Relaxed structures from a DFT study of one HF molecule in amorphous GeO2

They can include metastable forms, forms that only their symmetry keeps from distorting, and reference structures, such as a clean host or a free molecule. Many lattices were held, and may come from another functional. Learned potentials proposed many of the starting structures, and made any amorphous part.

A cell of the film with one added HF (1 F, 36 Ge, 1 H and 72 O atoms), relaxed in r2SCAN+rVV10:
110
Lattice="11.9924 -0.0531 -0.4534 -0.0619 13.0124 -0.0189 -0.4539 0.0146 11.75" pbc="T T T"
O 10.178 2.919 -0.318
Ge 7.863 6.203 -0.264
Ge 10.524 12.74 -0.31
Ge 1.091 11.464 0.113
O 6.152 6.474 0.15
O 6.059 2.426 0.359
Ge 11.743 3.294 0.407
O 11.716 0.765 0.62
O 11.63 5.067 0.603
O 4.647 12.906 0.596
O 9.113 12.623 0.712
O 4.447 10.093 0.998
Ge 8.376 11.045 0.951
O 8.757 5.525 1.052
Ge 5.192 11.561 1.562
Ge 10.392 5.731 1.67
O 4.112 4.226 1.772
O 9.57 10.096 1.803
Ge 5.511 3.131 1.851
O 6.895 11.3 1.851
O 1.25 11.71 1.851
O 10.592 7.444 1.979
O 2.496 1.161 2.102
Ge 0.913 0.376 2.295
O 6.841 4.116 2.431
O 0.009 2.802 2.538
Ge 9.541 8.624 2.748
O 7.825 8.249 2.878
O 5.118 1.86 3.039
O 4.463 12.087 3.092
Ge 3.804 0.725 3.215
O 10.457 4.855 3.203
Ge 3.67 4.765 3.387
Ge 11.18 3.277 3.545
O 3.048 6.394 3.544
O 5.25 8.024 3.894
O 0.366 0.451 3.953
O 2.59 3.521 3.994
O 9.868 2.226 4.077
Ge 6.733 4.606 4.125
Ge 6.93 7.78 4.325
O 10.207 8.991 4.315
H 4.402 11.177 4.375
O 5.031 4.712 4.504
O 7.485 6.118 4.593
Ge 3.813 7.448 4.748
O 3.102 0.595 4.831
O 1.522 11.127 4.779
O 7.393 3.257 4.983
Ge 1.463 12.836 5.11
O 2.477 8.491 5.206
F 4.368 10.604 5.155
O 0.23 3.25 5.409
Ge 9.012 2.836 5.477
Ge 1.919 3.645 5.604
Ge 10.981 8.36 5.74
O 7.349 8.771 5.716
O -0.215 6.855 6.01
Ge 1.81 9.906 6.002
O 9.905 4.216 6.123
O 2.112 5.309 6.09
O 4.449 6.723 6.234
O 0.988 0.322 6.709
O 0.23 9.527 6.69
O 8.605 1.74 6.788
O 2.645 2.695 6.867
O 9.812 8.119 7.02
Ge 1.002 6.213 7.095
Ge 8.085 8.307 7.239
O 5.838 1.474 7.365
O 2.532 10.74 7.356
O 7.036 4.123 7.51
Ge 1.995 1.321 7.744
Ge 10.568 4.437 7.74
Ge 7.271 2.389 7.762
O 7.182 6.916 7.84
Ge 3.863 7.273 7.786
O 4.557 8.884 7.834
O 2.089 7.322 7.934
O 5.305 11.623 7.879
O 0.206 5.118 8.218
Ge 4.012 10.483 8.246
Ge 5.06 0.27 8.367
O 3.321 0.382 8.372
Ge 7.733 5.393 8.499
O 7.907 9.479 8.536
O 9.485 5.53 8.575
O 10.571 2.946 8.651
O 1.027 1.847 9.087
O 4.534 6.384 9.158
O 7.803 2.296 9.435
Ge 9.503 2.232 9.834
O 9.933 0.536 9.924
O 5.619 0.563 10.004
O 3.666 10.754 9.951
O 7.235 5.104 10.146
Ge 7.421 9.082 10.17
O 5.7 8.807 10.32
Ge 4.8 7.322 10.636
Ge 1.492 1.617 10.765
O 3.185 2.07 10.87
O 8.221 7.698 10.93
O 7.71 10.561 11.041
O 1.293 12.901 11.036
O 3.241 7.985 11.082
O 10.904 11.253 11.077
Ge 4.648 1.221 11.284
Ge 3.124 9.729 11.264
O 1.4 9.994 11.411
O 0.672 2.915 11.633

A cell of the film with one added HF (1 F, 36 Ge, 1 H and 72 O atoms), relaxed in r2SCAN+rVV10:
110
Lattice="11.9924 -0.0531 -0.4534 -0.0619 13.0124 -0.0189 -0.4539 0.0146 11.75" pbc="T T T"
O 10.197 2.899 -0.357
Ge 7.846 6.172 -0.276
Ge 10.51 12.728 -0.35
O 6.145 6.468 0.163
Ge 1.079 11.46 0.15
O 6.077 2.442 0.356
Ge 11.751 3.26 0.392
O 11.712 0.758 0.569
O 11.643 5.026 0.617
O 4.692 12.879 0.557
O 9.113 12.616 0.686
O 8.765 5.448 0.997
O 4.509 10.095 1.016
Ge 8.372 11.041 0.961
Ge 5.203 11.583 1.612
Ge 10.379 5.689 1.655
Ge 5.503 3.151 1.838
O 4.109 4.257 1.766
O 9.596 10.114 1.797
O 6.915 11.329 1.883
O 1.107 11.709 1.912
O 10.565 7.398 1.951
O 2.472 1.127 2.091
Ge 0.859 0.433 2.317
O 6.835 4.137 2.414
O 0.006 2.736 2.526
Ge 9.577 8.626 2.716
O 7.841 8.262 2.826
H 0.625 10.336 2.803
O 5.09 1.89 3.021
F 0.293 9.496 3.12
O 4.44 12.111 3.102
Ge 3.799 0.725 3.213
O 10.451 4.805 3.185
Ge 3.681 4.785 3.388
Ge 11.191 3.24 3.539
O 3.065 6.418 3.557
O 5.289 8.063 3.932
O 0.328 0.463 3.982
O 2.598 3.545 4
O 9.881 2.194 4.081
Ge 6.749 4.628 4.107
Ge 6.987 7.805 4.298
O 10.033 8.898 4.373
O 5.05 4.747 4.497
O 7.518 6.133 4.567
O 3.074 0.711 4.829
Ge 3.857 7.449 4.758
O 1.621 11.202 4.766
O 7.403 3.267 4.952
Ge 1.474 12.899 5.122
O 2.627 8.616 5.191
O 0.244 3.233 5.399
Ge 9.013 2.834 5.458
Ge 1.929 3.643 5.612
Ge 10.966 8.35 5.724
O 7.367 8.771 5.721
O -0.182 6.877 5.979
Ge 1.784 9.933 5.962
O 9.907 4.216 6.104
O 2.106 5.308 6.103
O 4.443 6.708 6.254
O 0.198 9.57 6.613
O 0.984 0.341 6.727
O 8.6 1.744 6.77
O 2.622 2.722 6.918
Ge 0.994 6.215 7.096
O 9.845 8.101 7.052
Ge 8.109 8.293 7.238
O 5.844 1.439 7.336
O 2.56 10.765 7.293
O 6.99 4.112 7.48
Ge 7.258 2.382 7.737
Ge 10.551 4.431 7.729
Ge 1.991 1.328 7.777
O 7.18 6.905 7.814
Ge 3.851 7.277 7.796
O 4.54 8.889 7.841
O 2.073 7.348 7.914
O 5.274 11.602 7.896
O 0.173 5.149 8.224
Ge 3.972 10.472 8.28
Ge 5.062 0.261 8.364
O 3.324 0.384 8.383
Ge 7.688 5.373 8.481
O 7.914 9.456 8.543
O 10.597 2.925 8.616
O 9.443 5.478 8.587
O 1.02 1.79 9.14
O 4.5 6.385 9.175
O 7.814 2.322 9.403
Ge 9.514 2.22 9.791
O 9.916 0.516 9.881
O 5.649 0.589 9.983
O 3.579 10.74 9.966
O 7.159 5.102 10.12
Ge 7.413 9.063 10.175
O 5.687 8.8 10.314
Ge 4.788 7.318 10.654
Ge 1.529 1.594 10.809
O 3.215 2.064 10.876
O 8.207 7.668 10.923
O 10.912 11.25 11.037
O 3.237 7.984 11.121
O 7.702 10.536 11.055
O 1.356 12.879 11.122
Ge 4.685 1.219 11.286
Ge 3.131 9.725 11.326
O 1.411 9.978 11.546
O 0.712 2.904 11.657

A cell of the film with one added HF (1 F, 36 Ge, 1 H and 72 O atoms), relaxed in r2SCAN+rVV10:
110
Lattice="11.9924 -0.0531 -0.4534 -0.0619 13.0124 -0.0189 -0.4539 0.0146 11.75" pbc="T T T"
O 10.204 2.939 -0.356
Ge 7.859 6.169 -0.284
Ge 10.546 12.742 -0.315
Ge 1.095 11.454 0.148
O 6.16 6.465 0.155
O 6.056 2.415 0.357
Ge 11.762 3.302 0.387
O 4.662 12.856 0.537
O 11.712 0.77 0.641
O 11.647 5.079 0.581
O 9.106 12.629 0.667
Ge 8.373 11.057 0.943
O 8.772 5.514 1.028
O 4.487 10.077 1.024
Ge 10.407 5.738 1.646
Ge 5.191 11.572 1.596
Ge 5.493 3.137 1.834
O 4.099 4.247 1.757
O 9.568 10.108 1.802
O 6.905 11.309 1.852
O 1.238 11.715 1.882
O 10.577 7.456 1.951
O 2.505 1.166 2.109
Ge 0.921 0.391 2.307
O 6.819 4.143 2.401
O 0.031 2.826 2.523
Ge 9.53 8.63 2.733
O 7.811 8.261 2.868
O 5.101 1.897 3.045
O 4.473 12.107 3.1
Ge 3.818 0.715 3.224
O 10.483 4.882 3.188
Ge 3.662 4.773 3.377
Ge 11.196 3.297 3.527
O 3.035 6.405 3.55
O 5.239 8.069 3.938
O 0.366 0.468 3.965
O 9.87 2.256 4.036
O 2.591 3.533 3.998
Ge 6.728 4.619 4.098
Ge 6.926 7.787 4.316
O 10.178 8.972 4.317
O 5.03 4.762 4.486
O 7.482 6.129 4.583
O 3.095 0.626 4.837
Ge 3.812 7.431 4.764
O 1.516 11.135 4.784
O 7.393 3.271 4.947
Ge 1.47 12.85 5.112
O 2.563 8.581 5.206
Ge 9.014 2.858 5.439
O 0.229 3.26 5.402
Ge 1.921 3.641 5.609
Ge 10.951 8.348 5.743
O 7.337 8.773 5.718
O -0.219 6.863 6.002
Ge 1.757 9.913 6.009
O 9.898 4.244 6.093
O 2.1 5.313 6.091
O 4.436 6.708 6.255
O 1.011 0.315 6.721
O 8.639 1.746 6.739
O 0.194 9.522 6.705
O 2.644 2.707 6.883
O 9.791 8.125 7.039
Ge 0.988 6.208 7.095
Ge 8.06 8.297 7.239
O 5.867 1.447 7.336
O 2.545 10.765 7.31
O 7.039 4.089 7.492
Ge 7.307 2.346 7.741
Ge 10.555 4.432 7.717
Ge 2.035 1.305 7.751
Ge 3.84 7.262 7.802
O 4.519 8.877 7.848
O 7.172 6.917 7.874
O 2.065 7.335 7.922
O 5.266 11.563 7.87
O 0.184 5.135 8.223
Ge 3.958 10.465 8.289
Ge 5.126 0.234 8.353
O 3.379 0.38 8.36
H 7.735 11.357 8.362
F 7.773 12.303 8.396
Ge 7.713 5.361 8.488
O 7.841 9.51 8.521
O 10.598 2.932 8.603
O 9.464 5.508 8.568
O 1.051 1.81 9.091
O 4.502 6.371 9.175
O 7.85 2.286 9.409
Ge 9.55 2.218 9.804
O 10.044 0.547 9.917
O 5.654 0.564 9.992
O 3.604 10.73 9.981
O 7.2 5.075 10.131
Ge 7.396 9.06 10.18
O 5.678 8.791 10.317
Ge 4.783 7.303 10.654
Ge 1.508 1.594 10.77
O 3.197 2.055 10.872
O 8.215 7.662 10.876
O 7.713 10.533 11.039
O 3.234 7.967 11.124
O 10.912 11.241 11.094
O 1.299 12.88 11.057
Ge 4.662 1.2 11.268
Ge 3.12 9.712 11.326
O 1.397 9.967 11.485
O 0.688 2.905 11.62

A cell of the film with one added HF (1 F, 36 Ge, 1 H and 72 O atoms), relaxed in r2SCAN+rVV10:
110
Lattice="11.9924 -0.0531 -0.4534 -0.0619 13.0124 -0.0189 -0.4539 0.0146 11.75" pbc="T T T"
O 10.235 2.964 -0.358
Ge 7.905 6.218 -0.286
Ge 10.579 12.778 -0.337
O 6.2 6.499 0.146
Ge 1.156 11.521 0.122
O 6.113 2.499 0.338
Ge 11.798 3.324 0.38
O 11.766 0.825 0.577
O 11.688 5.095 0.593
O 4.716 12.971 0.589
O 9.179 12.657 0.698
Ge 8.433 11.085 0.946
O 8.813 5.528 1.014
O 4.53 10.15 0.995
Ge 5.258 11.625 1.557
Ge 10.438 5.753 1.65
Ge 5.555 3.203 1.828
O 4.155 4.298 1.757
O 9.621 10.126 1.797
O 6.961 11.367 1.852
O 1.292 11.795 1.857
O 10.62 7.466 1.965
O 2.545 1.236 2.079
Ge 0.952 0.469 2.279
O 6.881 4.19 2.411
O 0.068 2.824 2.514
Ge 9.579 8.652 2.738
O 7.86 8.289 2.87
O 5.164 1.928 3.013
O 4.517 12.153 3.08
Ge 3.852 0.79 3.19
O 10.509 4.874 3.182
Ge 3.718 4.823 3.378
Ge 11.241 3.301 3.526
O 3.086 6.447 3.548
O 0.408 0.515 3.941
O 5.288 8.073 3.901
O 2.641 3.573 3.979
O 9.927 2.249 4.051
Ge 6.78 4.657 4.112
Ge 6.97 7.826 4.322
O 10.246 9.015 4.305
H 4.452 11.243 4.372
O 5.079 4.762 4.494
O 7.53 6.166 4.594
O 3.142 0.652 4.802
Ge 3.849 7.5 4.754
O 1.559 11.177 4.773
O 7.445 3.294 4.942
Ge 1.508 12.889 5.088
O 2.519 8.546 5.216
F 4.416 10.672 5.152
Ge 9.061 2.869 5.44
O 0.287 3.279 5.391
Ge 1.975 3.683 5.592
Ge 11.023 8.395 5.733
O 7.394 8.817 5.71
O -0.162 6.897 5.999
Ge 1.839 9.961 6.003
O 9.952 4.25 6.089
O 2.157 5.344 6.089
O 4.484 6.765 6.235
O 1.047 0.364 6.695
O 0.259 9.576 6.686
O 8.652 1.775 6.751
O 2.706 2.733 6.853
O 9.853 8.138 7.011
Ge 1.044 6.244 7.091
Ge 8.127 8.337 7.231
O 5.894 1.493 7.339
O 2.565 10.788 7.36
O 7.057 4.153 7.471
Ge 2.054 1.361 7.731
Ge 7.319 2.422 7.726
Ge 10.605 4.461 7.712
O 7.215 6.947 7.821
Ge 3.898 7.311 7.789
O 4.586 8.923 7.838
O 2.123 7.353 7.938
O 5.348 11.651 7.884
O 0.236 5.153 8.207
Ge 4.044 10.522 8.25
Ge 5.117 0.304 8.357
O 3.378 0.424 8.366
Ge 7.753 5.416 8.471
O 7.954 9.504 8.533
O 10.627 2.961 8.608
O 9.507 5.533 8.555
O 1.085 1.885 9.073
O 4.566 6.42 9.161
O 7.858 2.349 9.397
Ge 9.556 2.265 9.798
O 9.965 0.564 9.895
O 5.681 0.616 9.99
O 3.703 10.793 9.954
O 7.25 5.133 10.117
Ge 7.467 9.108 10.167
O 5.746 8.837 10.318
Ge 4.843 7.354 10.639
Ge 1.557 1.66 10.749
O 3.247 2.123 10.851
O 8.265 7.717 10.916
O 7.758 10.586 11.041
O 1.364 12.944 11.026
O 3.293 8.027 11.103
O 10.974 11.298 11.063
Ge 4.712 1.281 11.268
Ge 3.184 9.772 11.278
O 1.465 10.04 11.453
O 0.735 2.961 11.611

A cell of the film with one added HF (1 F, 36 Ge, 1 H and 72 O atoms), relaxed in r2SCAN+rVV10:
110
Lattice="11.9924 -0.0531 -0.4534 -0.0619 13.0124 -0.0189 -0.4539 0.0146 11.75" pbc="T T T"
O 10.179 2.915 -0.344
Ge 7.882 6.198 -0.274
Ge 10.518 12.732 -0.304
O 6.172 6.469 0.142
Ge 1.098 11.475 0.142
O 6.069 2.391 0.387
Ge 11.743 3.269 0.392
O 11.722 0.781 0.588
O 11.632 5.043 0.606
O 4.666 12.859 0.58
O 9.129 12.613 0.745
O 4.49 10.066 1.004
Ge 8.382 11.039 0.981
O 8.762 5.522 1.053
Ge 5.197 11.543 1.608
Ge 10.398 5.706 1.677
O 4.119 4.201 1.782
O 9.589 10.072 1.8
Ge 5.521 3.118 1.865
O 6.902 11.265 1.877
O 1.243 11.757 1.873
O 10.607 7.415 2.01
O 2.513 1.187 2.107
Ge 0.91 0.434 2.295
O 6.851 4.104 2.442
O 0.019 2.78 2.529
Ge 9.562 8.613 2.759
O 7.844 8.243 2.898
O 5.146 1.829 3.072
O 4.45 12.068 3.106
Ge 3.801 0.675 3.219
O 10.455 4.816 3.201
Ge 3.674 4.761 3.391
Ge 11.175 3.236 3.541
O 3.062 6.398 3.54
H 6.572 1.122 3.86
O 0.355 0.472 3.954
O 9.86 2.167 4.024
O 2.608 3.506 3.99
O 5.264 8.06 3.95
Ge 6.746 4.618 4.132
F 7.302 0.606 4.18
Ge 6.95 7.789 4.345
O 10.237 8.994 4.324
O 5.042 4.737 4.498
O 7.496 6.124 4.613
O 3.081 0.603 4.833
Ge 3.827 7.429 4.761
O 1.471 11.126 4.777
O 7.368 3.254 4.991
Ge 1.447 12.839 5.106
O 2.577 8.582 5.182
Ge 8.975 2.725 5.424
O 0.237 3.197 5.394
Ge 1.921 3.611 5.594
O 7.369 8.778 5.735
Ge 10.983 8.346 5.755
O -0.209 6.848 6
Ge 1.78 9.912 5.998
O 9.895 4.106 6.064
O 2.096 5.287 6.054
O 4.432 6.692 6.251
O 0.985 0.311 6.715
O 0.247 9.493 6.739
O 8.575 1.7 6.789
O 2.65 2.683 6.872
O 9.823 8.11 7.039
Ge 0.991 6.166 7.083
O 2.624 10.796 7.244
Ge 8.097 8.308 7.261
O 5.807 1.474 7.363
O 6.993 4.12 7.501
Ge 2 1.307 7.747
Ge 7.248 2.386 7.743
Ge 10.549 4.361 7.676
Ge 3.848 7.248 7.802
O 4.523 8.868 7.836
O 7.184 6.919 7.853
O 2.072 7.279 7.927
O 5.304 11.601 7.901
O 0.189 5.045 8.168
Ge 4.002 10.47 8.271
Ge 5.061 0.259 8.371
O 3.321 0.364 8.384
Ge 7.73 5.377 8.476
O 9.483 5.489 8.488
O 10.565 2.897 8.63
O 7.919 9.483 8.551
O 1.04 1.84 9.093
O 4.531 6.373 9.174
O 7.789 2.308 9.415
Ge 9.485 2.21 9.817
O 9.886 0.508 9.926
O 5.63 0.559 10.003
O 3.595 10.734 9.953
O 7.274 5.097 10.138
Ge 7.428 9.091 10.187
O 5.703 8.811 10.308
Ge 4.809 7.325 10.642
Ge 1.509 1.608 10.769
O 3.202 2.057 10.883
O 8.231 7.701 10.933
O 1.308 12.89 11.034
O 3.246 7.976 11.091
O 7.717 10.563 11.063
O 10.916 11.254 11.087
Ge 4.657 1.191 11.296
Ge 3.12 9.717 11.303
O 1.402 9.986 11.486
O 0.689 2.911 11.631

A cell of the film with one added HF (1 F, 36 Ge, 1 H and 72 O atoms), relaxed in r2SCAN+rVV10:
110
Lattice="11.8712 0.3366 -0.1429 0.3368 11.5012 -0.1644 -0.1429 -0.1642 11.8324" pbc="T T T"
O 8.312 4.314 -0.07
Ge 5.782 9.592 -0.077
O 2.347 9.658 -0.099
O 5.691 3.441 0.098
Ge 3.152 8.133 0.183
O 10.583 2.687 0.345
O 3.252 2.204 0.481
Ge 8.949 5.788 0.71
O 4.782 8.416 0.741
O 7.351 9.565 0.666
O 7.859 1.758 1.025
Ge 12.022 11.276 0.99
O 1.141 3.563 1.366
O 1.08 0.599 1.534
Ge 6.556 2.839 1.457
Ge 11.294 3.788 1.54
O 2.429 7.203 1.466
O 7.656 6.563 1.602
Ge 2.015 2.049 1.708
O 10.334 5.245 1.686
O 10.505 11.76 1.682
O 4.806 5.691 1.988
O 9.464 8.837 2.141
O 0.368 9.485 2.117
F 5.307 10.836 2.087
H 5.215 0.274 2.217
Ge 7.889 9.59 2.336
Ge 8.693 0.955 2.359
O 5.434 1.838 2.409
O 7.1 4.052 2.595
Ge 6.469 5.675 2.605
Ge 3.499 6.635 2.734
O 8.001 11.247 2.879
Ge 10.974 9.114 2.981
O 11.507 2.992 3.098
O 2.779 1.861 3.285
O 11.504 7.467 3.295
O 4.253 7.994 3.559
O 8.88 2.069 3.687
O 2.267 5.79 3.701
O 7.004 8.988 3.701
Ge 4.4 2.291 3.773
O 4.41 4.002 4.214
O 6.488 6.326 4.228
Ge 10.352 2.733 4.357
Ge 0.999 6.761 4.448
Ge 5.802 7.957 4.383
O 10.619 10.032 4.458
O 1.725 8.329 4.836
O 9.863 4.271 5.061
O 5.064 1.485 5.193
O 11.035 1.677 5.58
O 7.097 3.544 5.574
Ge 3.829 4.475 5.819
O 0.264 6.041 5.88
O 3.879 6.216 5.863
O 2.171 4 6.057
O 5.539 8.419 6.057
Ge 10.423 9.782 6.187
Ge 8.6 4.112 6.268
O 2.281 10.728 6.348
Ge 5.931 2.493 6.373
Ge 1.728 9.073 6.408
O 9.319 8.439 6.513
O 11.973 9.392 6.92
O 9.821 11.292 6.901
O 4.758 3.631 7.046
Ge 1.054 4.955 7.004
O 8.313 5.686 6.952
Ge 4.373 7.469 6.984
Ge 10.18 1.415 7.107
O 9.045 2.762 7.347
O 6.643 1.413 7.543
O 2.928 8.335 7.494
Ge 9.045 7.125 7.645
O 2.097 1.627 7.725
O 0.043 3.743 7.753
Ge 2.808 11.439 7.865
O 1.897 5.895 8.227
O 5.172 6.678 8.303
O 4.45 10.91 8.258
O 11.29 1.508 8.465
O 10.529 6.698 8.497
Ge 0.734 2.34 8.588
O 7.905 7.594 8.879
Ge 7.091 1.867 9.193
O 6.526 3.539 9.315
O 1.863 11.019 9.308
Ge 6.314 7.243 9.504
O 0.706 8.345 9.545
O 3.993 1.692 9.745
Ge 1.494 6.769 9.688
Ge 4.744 0.121 9.919
O 8.703 1.856 9.924
O 10.283 4.222 9.905
O 6.456 0.467 10.035
Ge 10.603 5.941 10.09
O 5.843 8.803 10.109
O 1.32 2.794 10.183
O 3.761 4.317 10.346
Ge 1.144 9.833 10.36
Ge 5.525 4.339 10.525
O 3.016 7.054 10.513
Ge 3.002 2.754 10.716
O 0.406 5.814 10.7
O 6.206 5.952 10.712
Ge 9.356 3.121 10.92
O 11.648 10.854 11.091
O 9.484 6.64 11.272
O 4.763 10.889 11.313

A cell of the film with one added HF (1 F, 36 Ge, 1 H and 72 O atoms), relaxed in r2SCAN+rVV10:
110
Lattice="11.8712 0.3366 -0.1429 0.3368 11.5012 -0.1644 -0.1429 -0.1642 11.8324" pbc="T T T"
Ge 5.836 9.544 -0.17
O 8.322 4.328 -0.107
O 2.388 9.644 -0.065
O 5.686 3.462 0.12
Ge 3.204 8.114 0.17
O 10.573 2.666 0.391
O 3.231 2.169 0.496
Ge 8.96 5.789 0.689
O 4.832 8.426 0.732
O 7.347 9.7 0.658
O 7.873 1.813 1.036
Ge 12.007 11.282 1.034
O 1.141 3.553 1.367
O 2.452 7.133 1.391
Ge 6.552 2.873 1.491
O 7.65 6.606 1.523
O 1.072 0.583 1.635
Ge 11.295 3.791 1.56
Ge 2.015 2.042 1.748
O 10.327 5.244 1.69
O 10.451 11.717 1.664
O 4.813 5.678 1.979
O 0.323 9.466 2.128
O 9.397 8.803 2.244
Ge 7.867 9.645 2.334
Ge 8.68 0.987 2.366
O 5.461 1.888 2.437
O 7.165 4.122 2.566
Ge 6.489 5.723 2.564
Ge 3.463 6.569 2.711
O 8.005 11.281 2.915
Ge 10.941 9.113 3.025
O 11.527 3.006 3.119
O 2.788 1.875 3.316
O 11.48 7.46 3.3
O 4.154 7.951 3.543
O 6.693 9.163 3.515
O 8.902 2.086 3.698
O 2.209 5.755 3.669
Ge 4.425 2.296 3.774
O 4.408 4.015 4.224
O 6.532 6.43 4.166
Ge 5.721 7.997 4.327
Ge 10.371 2.739 4.376
Ge 0.976 6.749 4.447
O 10.653 10.033 4.506
O 1.711 8.314 4.831
O 9.88 4.275 5.08
O 5.049 1.503 5.223
O 11.058 1.685 5.597
O 7.102 3.55 5.587
Ge 3.825 4.471 5.826
O 3.849 6.217 5.838
O 0.249 6.028 5.883
O 5.486 8.45 6.005
O 2.167 3.992 6.07
Ge 10.415 9.767 6.241
Ge 8.61 4.111 6.28
O 2.313 10.73 6.339
Ge 5.932 2.504 6.39
O 9.355 8.354 6.408
Ge 1.736 9.082 6.391
Ge 4.359 7.47 6.95
O 11.998 9.404 6.937
O 9.79 11.302 6.867
Ge 1.042 4.946 7.006
O 8.334 5.678 6.976
Ge 10.18 1.405 7.11
O 4.764 3.654 7.062
O 9.054 2.756 7.355
O 2.927 8.34 7.49
O 6.642 1.416 7.557
Ge 9.096 7.124 7.641
O 2.105 1.624 7.74
O 0.047 3.735 7.773
Ge 2.836 11.439 7.86
O 1.889 5.919 8.206
O 5.194 6.655 8.232
O 4.474 10.927 8.277
O 11.299 1.48 8.464
O 10.578 6.616 8.472
Ge 0.732 2.324 8.599
O 7.942 7.543 8.879
F 10.165 9.293 8.865
H 11.065 8.975 9.05
Ge 7.098 1.861 9.206
O 6.514 3.526 9.325
O 1.896 10.999 9.307
Ge 6.337 7.19 9.44
O 0.676 8.358 9.617
Ge 1.504 6.762 9.683
O 3.986 1.704 9.777
O 8.711 1.844 9.93
O 10.342 4.164 9.942
Ge 4.741 0.14 9.952
O 5.871 8.761 10.035
O 6.452 0.474 10.064
Ge 10.633 5.887 10.081
O 1.306 2.776 10.199
O 3.737 4.319 10.376
Ge 1.194 9.866 10.413
Ge 5.509 4.324 10.531
O 3.038 7.114 10.451
Ge 2.982 2.754 10.749
O 0.437 5.8 10.697
O 6.173 5.948 10.686
Ge 9.364 3.091 10.946
O 11.697 10.89 11.123
O 9.53 6.623 11.253
O 4.771 10.838 11.319

A cell of the film with one added HF (1 F, 36 Ge, 1 H and 72 O atoms), relaxed in r2SCAN+rVV10:
110
Lattice="11.8712 0.3366 -0.1429 0.3368 11.5012 -0.1644 -0.1429 -0.1642 11.8324" pbc="T T T"
O 8.309 4.322 -0.098
Ge 5.776 9.564 -0.096
O 2.347 9.654 -0.116
O 5.683 3.467 0.115
Ge 3.14 8.125 0.16
O 10.571 2.675 0.355
O 3.245 2.206 0.485
Ge 8.946 5.783 0.696
O 4.783 8.37 0.705
O 7.281 9.649 0.747
O 7.856 1.786 1.025
Ge 11.998 11.29 0.987
O 1.14 3.561 1.361
O 1.047 0.619 1.521
Ge 6.53 2.839 1.48
Ge 11.294 3.784 1.537
O 2.428 7.242 1.483
O 7.659 6.586 1.58
Ge 2.019 2.046 1.72
O 10.331 5.242 1.674
O 10.456 11.721 1.663
O 4.809 5.719 2.003
O 0.363 9.501 2.117
O 9.443 8.84 2.161
Ge 8.67 0.971 2.357
O 5.438 1.852 2.416
Ge 7.891 9.627 2.385
F 4.569 10.489 2.496
O 7.14 4.082 2.564
Ge 6.485 5.687 2.587
Ge 3.504 6.659 2.736
H 4.319 9.635 2.841
O 8.001 11.274 2.934
Ge 10.968 9.129 2.977
O 11.516 3 3.101
O 2.756 1.866 3.304
O 11.509 7.483 3.288
O 4.295 8.05 3.53
O 8.892 2.081 3.682
O 2.285 5.819 3.709
O 6.984 9.027 3.74
Ge 4.406 2.241 3.761
O 4.413 3.967 4.209
O 6.503 6.329 4.22
Ge 10.361 2.735 4.358
Ge 0.999 6.779 4.446
Ge 5.832 7.947 4.424
O 10.621 10.038 4.46
O 1.746 8.338 4.835
O 9.863 4.27 5.062
O 5.038 1.46 5.215
O 11.036 1.677 5.586
O 7.086 3.52 5.569
Ge 3.837 4.458 5.8
O 3.92 6.208 5.836
O 0.264 6.051 5.873
O 2.17 4.01 6.038
O 5.533 8.411 6.083
Ge 10.422 9.786 6.188
Ge 8.587 4.1 6.255
Ge 5.917 2.473 6.376
Ge 1.733 9.082 6.411
O 2.307 10.728 6.356
O 9.325 8.435 6.507
O 8.299 5.686 6.921
O 11.976 9.396 6.913
O 9.82 11.292 6.905
O 4.755 3.629 7.046
Ge 1.052 4.953 6.991
Ge 4.361 7.446 6.994
Ge 10.173 1.42 7.111
O 9.041 2.766 7.347
O 2.921 8.32 7.495
O 6.635 1.405 7.557
Ge 9.05 7.109 7.626
O 2.09 1.63 7.731
O 0.042 3.745 7.744
Ge 2.81 11.445 7.88
O 1.899 5.894 8.21
O 5.159 6.665 8.317
O 4.438 10.903 8.309
O 11.28 1.515 8.47
O 10.528 6.669 8.48
Ge 0.726 2.345 8.592
O 7.911 7.573 8.862
Ge 7.072 1.86 9.209
O 6.511 3.533 9.32
O 1.832 11.016 9.298
Ge 6.325 7.227 9.496
O 0.693 8.338 9.54
Ge 1.481 6.761 9.67
O 3.966 1.694 9.764
O 8.691 1.846 9.921
O 10.293 4.197 9.908
Ge 4.718 0.13 9.971
O 6.43 0.475 10.072
Ge 10.598 5.918 10.078
O 5.89 8.8 10.1
O 1.308 2.81 10.185
O 3.754 4.327 10.35
Ge 1.127 9.829 10.356
Ge 5.519 4.338 10.533
O 3.001 7.037 10.502
Ge 2.986 2.772 10.731
O 0.403 5.801 10.684
O 6.204 5.953 10.715
Ge 9.348 3.105 10.923
O 11.633 10.843 11.091
O 9.488 6.634 11.257
O 4.744 10.864 11.355
